Computed values

[GGA-PBEsol] antiperovskite La3AlN (space group #221): G-modulus = 45 GPa, Young's modulus = 112 GPa